Computed values

crystal & space group & system & functional & computed electronic band gap [eV] \\
\hline
Cu6Al5 & C2/c, #15 & +3% biaxial strain parallel to (001), zero out-of-plane strain & LDA & 0.00 \\